Computed values

Calculations on ZnSiN2 (P3m1) with AM05 yield a formation energy of -0.51 eV per atom.
With PET-OMat-S (machine-learned potential), we obtain for tetragonal Na2KBN2 (I4/mmm, No. 139) a formation energy of -0.56 eV per atom.
Calculations on a sheet of Bi2Te3 with SCAN yield a formation energy of -0.13 eV per atom.
Calculations on trigonal MoTiS3Te (P3m1, No. 156) with PBE+D3(BJ) yield a formation energy of -0.94 eV per atom.
Calculations on orthorhombic Ge2C (Imma, No. 74) with PET-OMAD-S (machine-learned potential) yield a formation energy of 0.51 eV per atom.
Calculations on rhombohedral Cu3Cd2S3Se2 (R3m, No. 160) with MACE-MPA-0 (machine-learned potential) yield a formation energy of -0.31 eV per atom.
With PBE+D3(BJ), we obtain for trigonal WNbS2Te2 (P3m1, No. 156) a formation energy of -0.61 eV per atom.
With r2SCAN, we obtain for orthorhombic Ti2N2O (Cmc21, No. 36) (remark: doubtful: it includes the strain energy of another functional's geometry) a formation energy of -2.01 eV per atom.